Formula	Space group	Case	Theory	Remark	Result
LiCa$_4$GaAs$_4$	Cm	neutral Li self-interstitial, supercell of 30 atoms	GGA-PBE	-	calculated gap between filled and empty levels 0.000 eV
MgZn2O3	R3	Cu substituting for Zn (site 2 of 2), 1 in 8	GGA-PBEsol	-	net spin moment of the cell 0.998 μB; largest spin moment on one atom 0.590 μB
ordered Si$_{1.5}$Ge$_{0.5}$C	C2	(100) facet, slab thickness = 15.2 Å	GGA-PBE	-	electron affinity 4.69 eV
IrO2	P42/mnm	(100) surface, 9.0 Å film	SevenNet-0 (machine-learned potential)	-	surface energy 1.12 J/m2
ordered Mg$_{0.5}$Zn$_{0.5}$SnO$_3$	R3	Al at the Zn position, sublattice concentration 1/4	SevenNet-l3i5 (machine-learned potential)	-	substitution energy -2.50 eV
BiSbTe$_3$	R3m	two-dimensional (2D) nanosheet, thickness of 2 layers	HSEsol	doubtful	electron affinity 4.58 eV
Pd5Pt7Zn2Al2	I-42m	-	PET-OMat-S (machine-learned potential)	-	volume 15.0 Å³/atom
rhombohedral Bi	R-3m	-	GGA-PBE	-	density of states within about 0.4 eV of the Fermi level 0.250 states/eV per atom
Th2SeS5	Pm	-	r²SCAN+D3(BJ)	-	hole mass (harmonic mean over directions) 1.198 m_e
SnSi$_5$	P3m1	(11$\bar{2}$0) facet, 4.0 Å film with H-terminated surfaces	HSEsol	-	ionization potential 5.54 eV
ordered Hf$_{0.5}$Zr$_{0.5}$	P$\bar{6}$m2	Ta at the Hf position, dopant: Ta, 8.33%	GGA-PBE	-	lattice constant a 3.204 Å; lattice constant c 5.109 Å; mean distance from the doped site to its 12 nearest neighbours 3.148 Å; change in volume per atom -0.897 %
beta-tin-type InSb	-	(100) facet, slab thickness = 8.7 Å	PW91	-	density of states within about 0.2 eV of the Fermi level 0.450 states/eV per atom
B$_2$NAs	C2/m	-	PET-MAD-S 1.6 (machine-learned potential)	doubtful: it relaxed to a cell whose proportions differ from the given one's by over 8%	formation energy -0.08 eV/atom
YSc3AlGaN6	C2	-	PBE0	doubtful: it includes the strain energy of another functional's geometry	energy of mixing from YSc4GaN6 and YAl4GaN6 in the C2 structure 30.34 meV/atom
CuGaAl	F-43m	(110) surface, 8.1 Å film	PBE+D4	doubtful	density of states within about 0.2 eV of the Fermi level 0.466 states/eV per atom
SnGeSi	P3m1	Ga at the Ge position (next to 3 Ge and 1 Sn), sublattice concentration 1/8	GGA-PBEsol	-	substitution energy 0.04 eV